When the transition state in the aqueous oxidation of the Ge-Si bond of GeH3-SiH3 (a cluster model of SiGe) by H2O2 with HCl (3 further explicit waters, etchant at 1 mol/L, its parts already together, one-step oxidation; at this point: Ge-O forms, Si-O forms, Ge-Si breaks, O-O breaks and 2 H transfers) is calculated with ωB97M-V/SMD//B3LYP-D4, the Ge-Si Wiberg bond order (bond to the leaving group) is 0.83, the intrinsic atomic orbital charge on the central Ge is 0.17 e, the intrinsic atomic orbital charge on the leaving Si is 0.61 e and the Ge-O Wiberg bond order (forming bond) is 0.11.

When gaseous AsMe2(OSiMe3) (name: dimethyl(trimethylsiloxy)arsine) is calculated with ωB97M-V//ωB97X-D3(BJ) (remark: the ion is at best metastable), the As 4p share of the extra electron's orbital in the fragmented anion is 74 %, the O 2p share of the extra electron's orbital in the fragmented anion is 16 %, the H 1s share of the extra electron's orbital in the fragmented anion is 5 % and the root-mean-square radius of the extra electron's orbital in the fragmented anion is 2.0 Å.

When Ir on C's site in V2AlC [P63/mmc] is calculated with optB86b-vdW on r²SCAN geometries (remark: not checked against measurements), the solution energy (against bulk Ir and diamond) is 5.33 eV.

We ran r²SCAN+rVV10//rev-vdW-DF2 on OH adsorbed on a (111) iridium surface already carrying 3.1 acetylacetonate groups per square nanometer (1.61 nm² cell, acac: acetylacetonate) (remark: the same calculation in rev-vdW-DF2 missed its lab check on clean surfaces; the layer rearranges into a lower form than its reference; an adsorbed state may be short-lived; the layer has a lower arrangement that the search missed; the search may have missed a lower arrangement of the layer) and found that its formation energy (against H2O(g) and H2(g)) is 0.10 eV.

When the ligand-exchange pathway from Al(CH3)2Cl + SiH2I2 to Al(CH3)ClI + SiH2ICH3 in the gas phase is calculated with transition-state theory with Eckart tunneling on ωB97M-V//ωB97X-D3(BJ) (remark: not checked against measurements), the log10 of the reaction probability per collision (100 °C, high-pressure limit) is -18.4, the log10 of the reaction probability per collision (200 °C, high-pressure limit) is -15.9, the log10 of the reaction probability per collision (300 °C, high-pressure limit) is -14.2 and the log10 of the reaction probability per collision (400 °C, high-pressure limit) is -13.0.

When the reaction Si-C + HBr → Si-Br + H-C of one molecule with one Si-C bond in Si42C10O64 model of amorphous silicon oxycarbide containing 9 at.% carbon and no hydrogen (for a single site chosen for its low-energy transition state, bond length 1.88 Å, the Si under attack bound to 2 O and 2 C and the departing C to 4 Si, Si–C–Si angles to the bond 87°, 109° and 139°) is calculated with rev-vdW-DF2 on r²SCAN+rVV10 geometries (remark: the same calculation in r2SCAN+rVV10 missed its lab check on reaction energies; the glass is a bond-switching model), the reaction energy (from the free gas and the empty glass, negative if favourable) is 0.95 eV.

We ran ωB97M-V//ωB97X-D3(BJ) on the gas-phase dissociation CoCp(PMe3)⁻ → CoCp⁻ + PMe3 (remark: not checked against measurements; a structure keeps a stray imaginary mode; more diffuse functions might bind the anion more; the ion is at best metastable; a dipole-bound anion wouldn't show in this basis) and found that its dissociation energy at 0 K is 0.97 eV.

We ran DD-r²SCAN on vanadium (V, which isn't a vacancy) on Si's site next to interstitial H in 4H-SiC [P63mc] (on the quasi-cubic site of Si, net spin 1 μB at charge +1 and 2 μB at charge 0) and found that its transition level above valence band (+1/0) is 1.33 eV and its transition level below conduction band (+1/0) is 2.17 eV.

We ran DFT (r2SCAN) on a Zn atom (neighbours O at 2.00, 2.00, 2.03 and 2.08 Å; nearest metal Zn at 2.91 Å; 3.36 Å from the defect) at an O vacancy holding one H (charge 0; as H on metal; the missing O was bonded to 2 Ga and 1 Zn; nearest metals Ga at 1.7 Å, Zn at 2.0 Å, Ga at 2.9 Å, Zn at 3.0 Å and Zn at 3.3 Å) in amorphous Ga-Zn oxide (Ga:Zn = 1:5) (remark: not checked against measurements; a learned potential made the glass; it may ionize in a larger cell; the isotropic part lacks core polarization; this form is never the stable one in HSE06) and found that its isotropic ⁶⁷Zn hyperfine coupling is 46.8 MHz, its principal ⁶⁷Zn hyperfine value (smallest in size) is 42.7 MHz, its principal ⁶⁷Zn hyperfine value (middle in size) is 46.4 MHz and its principal ⁶⁷Zn hyperfine value (largest in size) is 51.2 MHz.

When the band of the symmetric Si-O stretch of OH bonded to Si (one mode per cell) at the reacting site before the step O-H* + (O)2Hf(C5H5)(NMe2)* → (O)3Hf(C5H5)* + HNMe2 (earlier: HfCp(NMe2)3 binds at O-H and loses NMe2 as HNMe2, then the grafted group loses NMe2 as HNMe2 to another O-H) on amorphous SiO2 surface with 4.1 OH groups per nm² (supercell cross-section 1.5 nm²) is calculated with r²SCAN+rVV10 (remark: not checked against measurements; one small patch, and a learned potential made the glass), the infrared intensity (per cell, field normal to the surface) is 46 km/mol.

When FeAl [Pm-3m] (in shear on (110) along [001], other stresses relaxed) is calculated with DFT (r2SCAN) (remark: a lower, probably false magnetic state was set aside; run without spin, though a magnetic state lies lower at the highest stress), the true shear stress (at 1.4% shear strain) is 2.28 GPa, the true shear stress (at 3.5% shear strain) is 5.65 GPa, the true shear stress (at 7% shear strain) is 10.9 GPa, the true shear stress (at 10.5% shear strain) is 15.6 GPa and the true shear stress (at 14% shear strain) is 19.3 GPa.

When Pb on B's site in cubic BAs [F-43m] is calculated with DFT (r2SCAN), the distance from the Pb atom to its nearest neighbour, As (charge +1) is 2.45 Å, the displacement of the Pb atom from the lattice site (charge +1) is 0.09 Å, the distance from the Pb atom to its nearest neighbour, As (charge 0) is 2.47 Å and the displacement of the Pb atom from the lattice site (charge 0) is 0.11 Å.

When a phosphorus-on-fluorine substitution in rhombohedral FOY [R-3m] is calculated with hybrid DFT (HSE06), the displacement of the P atom from the lattice site (charge +4) is 2.10 Å.

When the gas-phase dissociative ionization e⁻ + Sb(OH)(OiPr)2 → Sb(OiPr)2 + OH⁺ + 2 e⁻ is calculated with B2GP-PLYP-D3(BJ)//ωB97X-D3(BJ) (remark: not checked against measurements), the thermochemical threshold energy at 0 K is 16.75 eV.

When the reaction AlH3(N(CH3)3)* → AlH2(N(CH3)3)* + H* on Al-terminated RuAl(100) precovered with 1.9 dmbd per nm² (1.61 nm² cell, dmbd: 2,3-dimethylbutadiene) is calculated with harmonic transition-state theory on optB88-vdW//rev-vdW-DF2 (remark: the same calculation in rev-vdW-DF2 missed its lab check on clean surfaces' barriers; may be too fast, as any rise to the separated fragments isn't counted), the log10 of the forward rate constant in s⁻¹ (200 °C) is 1.9, the log10 of the forward rate constant in s⁻¹ (300 °C) is 4.0, the log10 of the forward rate constant in s⁻¹ (400 °C) is 5.4 and the log10 of the reaction probability per collision from the gas (300 °C, if the layer doesn't block it) is 0.0.

We ran HSE06 at r²SCAN's lattice on C on O's site next to Ti on In's site in bixbyite In2O3 [Ia-3] (charge +2, C1 symmetry, local vibrational mode: the 2nd highest of 2, mainly a stretch of Ti-C) (remark: its lab check passed, but had no case like this) and found that its harmonic wavenumber is 704 cm-1.

We ran harmonic transition-state theory on rev-vdW-DF2 on SiH4* dissociation to SiH3* + H* over Si-precovered, Si-terminated NiSi2(111) (15.6 adatoms/nm²) (cell cross-section 1.15 nm^2) (remark: this method missed its lab check on clean surfaces' barriers) and found that its log10 of the forward rate constant in s⁻¹ (200 °C) is 3.4, its log10 of the forward rate constant in s⁻¹ (300 °C) is 4.8, its log10 of the forward rate constant in s⁻¹ (400 °C) is 5.7 and its log10 of the reaction probability per collision from the gas (300 °C) is -7.4.

When a surface Ag atom (bonded to 9 Ag, and to Cl of the adsorbate; level with the adsorbate-free surface's top heavy atom; one of 3 alike) beside the adsorbed product of the step TiCl4 → TiCl3* + Cl* on pristine Ag(111) (surface concentration Γ = 0.87 nm⁻²) is calculated with RPBE ΔSCF on r²SCAN+rVV10 geometries (remark: its lab check passed, but had no case like this; the product may have lower forms), the core-level Ag 3d5/2 binding energy (from the Fermi level, calibrated to one measured line) is 368.10 eV and the core-level Ag 3d5/2 binding-energy shift (relative to the substrate's own line) is -0.21 eV.

When a regular nitrogen atom near the interface of Si4O5N2 on silicon(001) (0.6 Å into the Si from interface 1, total charge +1, reaction: H in a bond of the channel → H on the interface's N) is calculated with hybrid DFT (HSE06) (remark: one path at one site in one model; the products have a lower arrangement; not checked against measurements), the reverse barrier is 1.24 eV and the reaction energy (final less initial state) is 0.15 eV.

We ran RPBE + harmonic transition-state theory on rescaled rev-vdW-DF2 geometries and vibrations on O diffusion into the Si-terminated IrSi(011) surface (in the b < a < c setting, the least strongly adsorbed atom of 5.1 O atoms/nm² (4 atoms/cell), the others still on the surface, from the most stable adsorbed site to the most stable site in the top 2.15 Å) (remark: not checked against measurements; the layer reconstructs the surface, and other reconstructions may be lower; metastable, as a structure with a displaced host atom lies lower; a whole plane shifted sideways, so it may depend on the slab's size; rough, as the saddle is mainly a motion of other atoms; the saddle leads to a state with another adatom moved) and found that its log10 of the rate constant in s⁻¹ (200 °C) is -1.4, its log10 of the rate constant in s⁻¹ (300 °C) is 1.1 and its log10 of the rate constant in s⁻¹ (400 °C) is 2.8.

We ran r²SCAN+rVV10 on a free-standing (011) slab of polar orthorhombic (Pca21) Hf0.5Zr0.5O2 with 8 cation layers (alternating hafnium and zirconium planes, polar along c, oxygen atoms added in peroxide form, 3 for every 37 Å² of each face) (remark: not checked against measurements) and found that its spacing between cation layers 7 and 8 (counted from the polarization's positive face) is 1.645 Å.

When a single H trapped at an O vacancy in amorphous In–Ge–O with an In:Ge cation ratio of 5:1 (site-averaged) is calculated with HSE06 (relaxed in HSE06) + transition-state theory with r²SCAN prefactors (remark: a learned potential made the glass; not checked against measurements; in r2SCAN it would probably ionise first at some sites), the log10 of the lowest-barrier hop's rate per second (charge +1, from H on metal to a hydroxyl, at 100 °C) is -0.2, the log10 of the lowest-barrier hop's rate per second (charge +1, from H on metal to a hydroxyl, at 250 °C) is 3.6 and the log10 of the lowest-barrier hop's rate per second (charge +1, from H on metal to a hydroxyl, at 400 °C) is 5.8.

When S on C's site next to interstitial H in C [Fd-3m] (charge 0, spin 1/2, about Cs symmetry, nucleus: C with 4 C at 1.54 to 1.57 Å, 2.8 Å from the atom with the most spin) is calculated with hybrid DFT (HSE06), the isotropic ¹³C hyperfine coupling a is 18.4 MHz, the axial ¹³C hyperfine coupling b (A∥ = a + 2b) is 0.59 MHz, the net spin on the atom (in its Voronoi cell) is 0.011 electrons, the net s spin on the atom (in its PAW sphere) is 0.002 electrons and the net p spin on the atom (in its PAW sphere) is -0.002 electrons.

When Zn_Al point defect close to the interface of amorphous Al2O3 on amorphous InGa3Zn2O8 (0.2 Å into the amorphous InGa3Zn2O8 from interface 1, at a site bonded to 5 O, Fermi level at the VBM of amorphous InGa3Zn2O8, against hcp Zn and fcc Al) is calculated with hybrid DFT (HSE06) (remark: one site in one model; a hybrid's energy for a metal is a doubtful reference; not checked against measurements), the formation energy (charge +1) is 5.13 eV, the formation energy (charge 0) is 6.40 eV and the formation energy (charge -1) is 7.21 eV.

When the ligand transfer F* + TiCl4 → Cl* + TiFCl3, which hands Cl to a top Al atom (originally bonded to 5 F; already with 1 Cl in place of as many F) on five-coordinate site of α-AlF3(01-12) (1.92 nm^2 surface supercell) is calculated with ωB97M-V//r²SCAN+rVV10 (remark: r2SCAN+rVV10 missed its lab check on barriers; no saddle was found; other bonds change too; the barrier may be largely the molecule's release from another site; the ligand ends on another atom), the activation barrier (from the adsorbed state) is 1.65 eV.

When CuI [F-43m] (in tension along [111], other stresses relaxed) is calculated with DFT (r2SCAN), the stiffness of the softest long-wavelength acoustic wave (at 13.8% tensile strain) is 5.6 GPa.

We ran DFT (r2SCAN) on an In atom (neighbours O at 2.10, 2.10, 2.11, 2.28 and 2.32 Å; nearest metal Zn at 3.11 Å; 4.26 Å from the defect) at an O vacancy holding one H (charge 0; as H on metal; the missing O was bonded to 1 In, 2 Ga and 1 Zn; nearest metals Zn at 1.7 Å, Ga at 1.9 Å, Ga at 2.3 Å, In at 2.7 Å and Ga at 3.2 Å) in amorphous mixed oxide of indium, gallium and zinc in the atomic proportions 1:3:6 (remark: not checked against measurements; a learned potential made the glass; it may ionize in a larger cell; this method's Ga and In couplings were 30 to 70% too small in two measured radicals; the isotropic part lacks core polarization; this form is never the stable one in HSE06) and found that its isotropic ¹¹⁵In hyperfine coupling is 338 MHz, its principal ¹¹⁵In hyperfine value (smallest in size) is 335 MHz, its principal ¹¹⁵In hyperfine value (middle in size) is 335 MHz and its principal ¹¹⁵In hyperfine value (largest in size) is 345 MHz.

When Rh(Me-amd)(CO)2 + HI → RhH(Me-amd)I(CO)2 (oxidative addition, gas phase) (Me-amd: N,N'-dimethylacetamidinate) is calculated with ωB97X-D3(BJ), the activation entropy at 298 K and 1 bar (from separated reactants, singlet path) is -157.0 J/(mol K) and the zero-point contribution to the activation enthalpy (from separated reactants, singlet path) is 3.9 kJ/mol.

We ran r²SCAN with HSE06 band edges on B on P's site in InAl3P4 [P-43m] (an ordered alloy) and found that its zero phonon line (hole capture at charge -2) is 1.27 eV, its relaxation energy (hole capture at charge -2) is 0.27 eV, its mean phonon energy (hole capture at charge -2) is 42 meV, its lower bound on the Huang Rhys factor (hole capture at charge -2) is 6.5, its classical barrier to nonradiative capture (hole capture at charge -2) is 0.90 eV and its emission width at 300 K (hole capture at charge -2) is 0.31 eV.

When the aqueous cleavage of the Ti-N bond of Ti(OH)3-NHTi(OH)3 (a cluster model of the oxidised surface of a nitride of Ti) by two HF (with 3 extra waters treated explicitly, 1 mol L⁻¹ preassembled etchant, metal first coordinates the incoming group) is calculated with ωB97M-V/SMD//B3LYP-D4 (remark: this method missed its lab check; includes the metal's uptake of water; the metal may hold too few waters; forms with a further bridge, which can be much lower, were left out), the electronic energy of the product complex relative to the separated reactants is -256.3 kJ/mol.

When the gas-phase reaction Hf(CH3O)3Cp + SiH(OSiH3)3 → Hf(Si(OSiH3)3)(CH3O)3 + CpH (second reactant: a molecular model of a hydride; surface modeled: silica) is calculated with transition-state theory with Eckart tunneling on PW6B95-D3(BJ)//ωB97X-D3(BJ) (remark: not checked against measurements; another of the model's groups binds in the highest saddle, which may lie too low), the log10 of the rate constant in cm³ molecule⁻¹ s⁻¹ (100 °C, high-pressure limit) is -49.2, the log10 of the rate constant in cm³ molecule⁻¹ s⁻¹ (200 °C, high-pressure limit) is -42.4, the log10 of the rate constant in cm³ molecule⁻¹ s⁻¹ (300 °C, high-pressure limit) is -37.8 and the log10 of the rate constant in cm³ molecule⁻¹ s⁻¹ (400 °C, high-pressure limit) is -34.6.

We ran hybrid DFT (HSE06) on a chromium interstitial defect in 2H-MoSe2 (remark: a lower state may be missing; this method missed its lab check) and found that its lowest stable charge is 0.00 e.